First-principles data

- Cu3PSe2S2 (Pmn21): r2SCAN+rVV10 bulk modulus B0 83 GPa
- PbSnTe2 (P4/mmm): r2SCAN+rVV10 bulk modulus B0 46 GPa
- cubic SrPtH₃ (No. 221): r2SCAN bulk modulus B0 103 GPa
- Magnéli phase Ti₆O₁₁: r2SCAN+U bulk modulus B0 192 GPa
- AlSiCN (Pna21): r2SCAN bulk modulus B0 215 GPa
- monoclinic LiCuZnCrO₄ (No. 10): r2SCAN+U bulk modulus B0 146 GPa
- C14H6N6Se (P-1): r2SCAN+D4 bulk modulus B0 12 GPa
- tetragonal Tl₈BaSnTe₆ (No. 87): r2SCAN+rVV10 bulk modulus B0 26 GPa
- monoclinic Cm₂ZrO₅ (No. 15): r2SCAN bulk modulus B0 155 GPa
- trigonal Co₃Pt₂O₇ (No. 143): r2SCAN bulk modulus B0 233 GPa
- monoclinic La₅Mo₂O₁₂ (No. 5): r2SCAN+U bulk modulus B0 136 GPa
- orthorhombic FeGaO3 (Pna21): r2SCAN+U bulk modulus B0 193 GPa; vs experiment: bulk modulus 226 GPa (Pc2_1n)